HISS run on F_i in a-In-Ga-Zn-O (In:Ga:Zn = 1:3:6), fluoride site in the -1 state, F bound to 3 Zn (2.00, 2.14, 2.30 Å), EF at the CB edge, vs. ½F2 (remark: a learned potential made the glass; not checked against measurements; one site in one model) finished: formation energy of the defect in the -1 charge state = -4.10 eV
r²SCAN+rVV10 run on clean Mo(110) surface, reaction InMe3 → InMe2* + Me* (InMe3 = trimethylindium) at a full inhibitor layer of butanethiol (bound by BuSH → C4H9S* + ½ H2; 5.9 per nm²), 1.54 nm² periodic slab model (remark: not checked against measurements; the inhibitors move aside, over an unknown barrier) finished: ΔE_rxn (separated reactants → adsorbed products) = 1.11 eV
r²SCAN ΔSCF run on InGaZnO4 with an amorphous structure, O atom (of a hydroxyl; neighbours Ga at 1.90 Å (which has 4 O), In at 2.25 Å (6 O); H at 0.988 Å; 0.99 Å from the defect) at interstitial H (charge -1; as a hydroxyl; nearest metals Ga at 2.4 Å, In at 2.6 Å, Ga at 2.7 Å, Zn at 2.8 Å and In at 3.3 Å) (remark: a learned potential made the glass; it may ionize in a larger cell; metals trap two of the electrons, and in HSE06 such forms are almost never as stable as charge +1; without the cell's charged background, about 0.2 eV higher per unit of positive charge) finished: XPS chemical shift ΔEb of the O 1s level relative to its mean in the defect-free film = 1.40 eV
r²SCAN + a Boltzmann size-effect model run on tetragonal Pt2CuIn (P4/mmm), single-crystalline, (001) top surface, I ∥ [100], specularity parameter p = 0 at all surfaces (remark: not checked against measurements; its bulk resistivity comes from a calculation that missed its lab check) finished: ρ_film (5 nm, 295 K) = 24.6 μΩ·cm, ρ_film (10 nm, 295 K) = 17.9 μΩ·cm, ρ_film (20 nm, 295 K) = 13.8 μΩ·cm
PBEsol run on t-phase HfO2 (space group P42/nmc) with 6.25 cation% Y and 6.25 cation% Nb, Hf28Y2Nb2O64 SQS supercell, one configuration, matched to the polar phase's (001) plane at 0% biaxial strain, own lowest-energy orientation (remark: not checked against measurements; the tetragonal cell is distorted, and is tetragonal only on average) finished: mean optical dielectric constant = 5.18
B2GP-PLYP-D3(BJ)//ωB97X-D3(BJ) run on the gas-phase dissociation MoO2(NMe2)2 → MoO(NMe2)2 + O (remark: not checked against measurements) finished: bond dissociation energy at 0 K = 6.92 eV
HSE06 on r²SCAN geometries run on amorphous In-Ga-Zn-O (In:Ga:Zn = 3:2:1), H that isn't a hydroxyl's at an O vacancy holding one H (charge 0; with one electron trapped on metals) (remark: not checked against measurements; a learned potential made the glass; such forms are almost never the stable ones; most sites may ionize in a larger cell) finished: mean value of the isotropic ¹H hyperfine parameter over 7 sites = 93 MHz, minimum isotropic ¹H hyperfine coupling constant over 7 sites = 4 MHz, highest ¹H isotropic hyperfine coupling A_iso among 7 sites = 287 MHz, variability (1 SD) of the Fermi contact term of the ¹H hyperfine interaction across 7 sites = 94 MHz
r2SCAN run on Y,W-codoped polar orthorhombic Hf0.5Zr0.5O2 (Pca2₁) with 12.5% Y and 6.25% W on the cation sites, fully relaxed Hf13Zr13Y4W2O64 supercell, one special quasi-random structure (remark: not checked against measurements) finished: isotropic aggregate bulk modulus, (KV + KR)/2 = 180 GPa, modulus of rigidity (Hill average) = 95 GPa
harmonic transition-state theory on r²SCAN+rVV10//rev-vdW-DF2 run on reaction Ni(acac)2* → Ni(CH3C(O)CC(CH3)O)(acac)* + H* on Al/Ni-terminated NiAl(110) precovered with 12.2 Al per nm², 1.64 nm² cell, acac: acetylacetonate (remark: the same calculation in rev-vdW-DF2 missed its lab check on clean surfaces' barriers; an adsorbed state may be short-lived; may be too fast, as any rise to the separated fragments isn't counted) finished: decadic logarithm of the forward rate coefficient in s⁻¹ at 200 °C = -0.1, decadic logarithm of the forward rate coefficient in s⁻¹ at 300 °C = 2.2, decadic logarithm of the forward rate coefficient in s⁻¹ at 400 °C = 3.9
r²SCAN+rVV10 run on AlMeCl2 adsorbed on hydroxylated monoclinic HfO2(-111), with 2.3 terminal OH and 2.3 bridging OH per nm², non-dissociative adsorption, θ = 0.76 nm⁻² (remark: a bond of the surface opens) finished: shortest bond length between an Cl atom of the adsorbate and an Hf atom of the surface = 2.58 angstrom, shortest bond length between an Al atom of the adsorbate and an O atom of the surface = 1.83 angstrom, shortest H···Cl hydrogen-bond distance (surface O-H donor) = 2.25 angstrom, largest Δd(Al-Cl) on adsorption = 0.271 angstrom, largest Δd(Al-C) on adsorption = 0.039 angstrom, largest Δd(C-H) on adsorption = 0.006 angstrom
B2GP-PLYP-D3(BJ)//ωB97X-D3(BJ) run on gaseous LaMe, name: methyllanthanum (remark: not checked against measurements; spin-contaminated) finished: EA_vert = 0.45 eV, AEA = 0.53 eV, VDE (anion) = 0.56 eV
r2SCAN run on In-Ga-O in the amorphous phase (In:Ga at. ratio 1:5), O atom (bonded to 3 Ga; 3.72 Å from the defect) at interstitial H (charge +1; as a hydroxyl; nearest metals In at 2.4 Å, Ga at 2.5 Å, In at 2.6 Å, Ga at 3.0 Å and Ga at 3.4 Å) (remark: such values missed their lab check; a learned potential made the glass) finished: NQCC C_Q for ¹⁷O = 3.90 MHz, electric field gradient asymmetry parameter = 0.88
r²SCAN+rVV10 run on isolated In atom on free-standing monolayer octahedral (1T) PtSe2 with one Pt site vacant (remark: this method missed its lab check; may not be converged) finished: energy at the top of the pass-through barrier, relative to the atom far from the sheet = -1.85 eV, transition-state energy of through-layer migration, bulk indium as reference = 0.80 eV, energy change from an adatom on the pristine sheet to the transition state for crossing the sheet = -0.12 eV
PBEsol run on YNiGe (Pnma), r2SCAN structure, axes b < a < c finished: Fermi velocity averaged over the Fermi surface = 3.91 ×10⁵ m/s
r²SCAN+rVV10 run on (0001) face of ruthenium with 25% of its hcp hollows filled by oxygen in a 2×2 superstructure, surface Ru atom (bonded to 9 Ru, and to O of the adsorbate; 1.2 Å below the adsorbate-free surface's top heavy atom) beside intact adsorbed benzaldehyde, surface coverage 0.99 nm⁻² (remark: a bond of the surface opens) finished: lower end of the Ru–Ru bond-length range = 2.56 angstrom, length of the longest ruthenium–ruthenium bond = 2.73 angstrom, bond length between surface Ru and adsorbate O = 2.03 angstrom
HSE06 on r²SCAN geometries run on amorphous In-Ga-Zn-O (In:Ga:Zn = 2:1:1), In atom (bonded to 5 O at 2.10 to 2.23 Å), quenched structure 1, no defects (remark: such values missed their lab check, which had only other elements; a learned potential made the glass; the sign means little, as η is near 1) finished: ¹¹⁵In quadrupolar coupling constant C_Q = 45 MHz
PBEsol on r²SCAN+rVV10 geometries run on free-standing (10-11) film of 3 cation layers cut from hexagonal (P-3m1) La2O3, bare slab, Miller indices for a 3.9 × 3.9 × 6.1 Å cell (remark: not checked against measurements; the film left that phase as it relaxed, and what it became depends on the search) finished: surface excess energy per unit area relative to the parent crystal, averaged over both sides = 1.087 J m⁻², energy relative to the bulk hexagonal (P-3m1) phase = 618.8 meV per cation, size of the vacuum-level shift from one face to the other = 0.73 eV
r²SCAN+rVV10 run on wurtzite AlN alloyed with Y at 33.3% of the cation sites, (0001) film, equibiaxial strain +3%, one SQS realization, cell contents Al32Y16N48 finished: ECN of Al = 3.9, d_mean(Al), bond length = 1.944 angstrom, ECN of Y = 4.3, d_mean(Y), bond length = 2.263 angstrom, ECN of N = 3.4, d_mean(N), bond length = 1.994 angstrom
rev-vdW-DF2 run on COH adsorbed on Al-terminated θ-CuAl2(001) finished: closest C(ads)–Al(surf) contact = 2.01 angstrom, C–O bond length in the adsorbate = 1.41 angstrom, O–H bond length in the adsorbate = 0.97 angstrom
r2SCAN run on the (331)[1-10] symmetric tilt grain boundary in rutile SnO2 (remark: a lower structure may exist) finished: closest O-O contact distance = 2.54 angstrom, shortest O–Sn separation = 1.92 angstrom, closest Sn-Sn contact distance = 3.09 angstrom
optB88-vdW//rev-vdW-DF2 run on decomposition step of surface-bound cyclic CCCHCHCHCH to cyclic CCCCHCHCH plus adsorbed H on Ir(111) (remark: the same calculation in rev-vdW-DF2 missed its lab check) finished: intrinsic activation energy of the surface step, from the adsorbed reactant = 1.19 eV
r²SCAN+rVV10 run on parallel bilayer of MoSi2N4 sliding from AbBcBbA BcCaCcB to AbBcBbA CaAbAaC stacking, bottom-up stacking notation, uppercase anions (remark: not checked against measurements) finished: change in the electrostatic potential discontinuity, top-side minus bottom-side vacuum = -258.7 mV, switchable 2D polarisation (half the magnitude of the change in vertical dipole per unit area) = 1.145 pC/m, layer-layer binding energy = 26.52 meV Å⁻², energy barrier for interlayer sliding = 12.50 meV per unit cell, areal sliding energy barrier = 1.727 meV Å⁻², maximum interlayer shear stress = 520 MPa
detailed balance with unit sticking on rev-vdW-DF2 run on CH3CH(CH3)OH* on Si-terminated C54-TiSi2(111) (remark: this method missed its lab check on binding energies) finished: log10(k_des/s⁻¹) at 200 °C = 10.9, log10(k_des/s⁻¹) at 300 °C = 11.8, log10(k_des/s⁻¹) at 400 °C = 12.3
HSE06 run on H interstitial near where Al2O3 meets the (0001) face of GaN, depth 5.1 Å in amorphous Al2O3 from interface 1 (Ga-polar (0001) GaN/a-Al2O3), q = +1: bonded to 1 O, q = -1: bonded to 1 Al (remark: one site in one model) finished: net spin polarization N↑ − N↓ in charge state +1 = 0.00 μB, nearest-neighbor distance of the H atom, to O, charge state +1 = 0.985 angstrom, IAO charge of the H atom, charge state +1 = 0.37 e
scalar-relativistic PBE0 run on Y–Ir pair (neutral atoms, isolated), lowest electronic state found, head-on collision, vs. center-of-mass energy (remark: not checked against measurements; lacks spin-orbit coupling, which matters here) finished: internuclear separation at closest approach for E = 1 eV = 1.691 angstrom, internuclear separation at closest approach for E = 3 eV = 1.648 angstrom, internuclear separation at closest approach for E = 10 eV = 1.543 angstrom, internuclear separation at closest approach for E = 30 eV = 1.385 angstrom, internuclear separation at closest approach for E = 100 eV = 1.164 angstrom
HSE06 run on V_O–N complex near the a-HfO2/a-InGaZn4O7 interface, depth in a-InGaZn4O7 = 0.6 Å, relative to interface 1 (remark: one site in one model; not checked against measurements) finished: energy required to remove the N atom to a free neutral atom at fixed defect charge +1 = 4.09 eV, energy required to remove the N atom to a free neutral atom at fixed defect charge 0 = 4.81 eV
r²SCAN+rVV10 run on Hf0.5Zr0.5O2:Lu (Pca2₁, 12.5% cation-site substitution, 3.12% of O sites vacant for charge balance), fully relaxed, one Hf14Zr14Lu4O62 special quasirandom structure (SQS), single-domain, x_1 along the long axis and x_3 along P, with P referenced to fluorite (remark: not checked against measurements) finished: piezoelectric coefficient d31 = 2.5 pm/V, piezoelectric coefficient d32 = -3.5 pm/V, piezoelectric coefficient d15 = 3.6 pm/V, piezoelectric coefficient d24 = 10.4 pm/V
scalar-relativistic LDA run on Cl–Mn pair (neutral atoms, isolated), zero of energy at infinitely separated atoms, lowest electronic state obtained (remark: not checked against measurements) finished: interatomic potential at 0.5 Å = 842.2 eV, interatomic potential at 0.6 Å = 490.8 eV, interatomic potential at 0.7 Å = 286.8 eV, interatomic potential at 0.8 Å = 163.2 eV, interatomic potential at 0.9 Å = 96.60 eV, interatomic potential at 1 Å = 60.95 eV
r2SCAN run on amorphous In-Ga-Zn oxide (In:Ga:Zn = 4:1:1), O atom (bonded to 3 In and 1 Zn; 3.65 Å from the defect) at an O vacancy holding one H (charge -1; as H on metal; the missing O was bonded to 3 In and 1 Ga; nearest metals In at 1.6 Å, In at 1.7 Å, In at 2.5 Å, In at 3.3 Å and In at 3.4 Å) (remark: not checked against measurements; a learned potential made the glass; it may ionize in a larger cell; metals trap two of the electrons, and in HSE06 such forms are almost never as stable as charge +1; without the cell's charged background, about 0.2 eV higher per unit of positive charge; with the core hole its sign may differ) finished: ΔEB(O 1s, initial state) with respect to the pristine-film O average = -0.03 eV, initial-state chemical shift of the O 1s XPS binding energy from the same atom's defect-free value = -0.07 eV
ωB97M-V//ωB97X-D3(BJ) run on gaseous Ir(hfac)(cod)⁻, anion of: (1,5-cyclooctadiene)(hexafluoroacetylacetonato)iridium finished: spin multiplicity of the lowest electronic state = 2
ωB97M-V/SMD//B3LYP-D4 run on Si-Ge bond breaking by HF2⁻(aq) in SiGe modeled as a Si(GeH3)3-GeH3 cluster, 3 additional explicit H₂O, etchant at 1 mol L⁻¹, associative reaction path (remark: this method missed its lab check) finished: electronic complexation energy (reactant complex minus separated reactants) = -25.5 kJ/mol, TS1 electronic energy relative to infinitely separated reactants (Si-F bond forming, 2 H transfers) = 11.5 kJ/mol, ΔE_elec of the first intermediate (adduct) vs. separated reactants = 8.9 kJ/mol, electronic energy of the second transition state (Si–Ge bond breaking) with respect to the isolated reactants = 44.0 kJ/mol, electronic energy of the bond-cleaved second intermediate (new substituent at the center) measured from the reactants at infinite separation = 38.0 kJ/mol, electronic energy of the third saddle point (H transfer) relative to the separated-reactant limit = 46.3 kJ/mol
r2SCAN run on ZrSiO4 (I41/amd), P on Si's site, charge +1 finished: average net Bader charge of 4 oxygen atoms at a distance of 1.5 Å from the defect centre = -1.49 e, average net Bader charge of 2 zirconium atoms at a distance of 3.0 Å from the defect centre = 2.75 e, average net Bader charge of 4 oxygen atoms at a distance of 3.3 Å from the defect centre = -1.48 e, average net Bader charge of 5 oxygen atoms at a distance of 3.6 Å from the defect centre = -1.48 e, atoms-in-molecules (AIM) charge of one silicon atom 3.6 Å from the defect's center = 3.19 e, average net Bader charge of 2 zirconium atoms at a distance of 3.7 Å from the defect centre = 2.75 e